Q: What does r2SCAN give for an isolated 0.7 nm thick (110) slab of titanium monoaluminide (space group P4/mmm) (hkl in the 4-atom cell basis, number of atomic layers = 5, both surfaces terminated by Al) (remark: magnetic here, unlike the bulk, perhaps spuriously; functionals differ widely on its moments)?
A: The density of states at the Fermi level is 0.625 states/(eV atom).

Q: What does LDA on PBEsol geometries give for randomly distributed P_Ta substitutional defects in tantalum metal (space group Im-3m) (concentration of 3.0 per 100 host sites)?
A: The density of states at the Fermi level is 1.2 states/(eV atom).

Q: What does PBEsol on rescaled r²SCAN geometries give for an isolated 2.24 nm thick (110) slab of wolfram (space group Im-3m) (10 monolayers)?
A: The density of states at the Fermi level is 0.570 states/(eV atom).

Task: estimate the r²SCAN on PBEsol geometries result for randomly distributed Ge_Si substitutional defects in moly disilicide (space group I4/mmm) (c = 12.2/100 per lattice site, or 18% relative to Si sites only).
Answer: density of states at the Fermi level 0.067 states/(eV atom)